r²SCAN+rVV10 gives Pd3IrSe8 (space group R-3m) a plasma frequency of 2.20 eV, a root-mean-square Fermi velocity of 3.39 ×10⁵ m/s, a ρλ of 38.1 ×10⁻¹⁶ Ω m², a min. plasma freq. of 1.57 eV, a maximum plasma energy ħω_p of 2.46 eV and a ρ × λ (best axis) of 31.1 ×10⁻¹⁶ Ω m².